DFT results

crystal & system & method & remark & ¹⁷O quadrupolar coupling constant C_Q [MHz] \\
\hline
amorphous InGaZnO₄ with a low mass density of 5.53 g cm⁻³ & O atom (bonded to 2 In and 1 Ga; 3.21 Å from the defect) at an O vacancy (charge +2; the missing O was bonded to 2 In and 1 Ga; nearest metals In at 2.4 Å, In at 2.5 Å, Ga at 2.9 Å, Ga at 3.0 Å and Zn at 3.1 Å) & LAK on r2SCAN geometries & such values missed their lab check; a learned potential made the glass & 4.96 \\